Computed values

We ran r2SCAN meta-GGA on Ti4WRu5 (P4/mmm) and found that its modulus of rigidity (G) is 117 GPa, its Young modulus is 303 GPa, its Poisson's ratio is 0.30, its density is 10.1 g/cm3, its bulk modulus is 249 GPa and its AU is 0.12.
When CrMgO3 (P-1, no. 2) is calculated with r2SCAN+U, the modulus of rigidity (G) is 95.0 GPa, the Young modulus is 242 GPa, the Poisson's ratio is 0.27, the density is 4.21 g/cm3, the bulk modulus is 175 GPa and the AU is 0.26.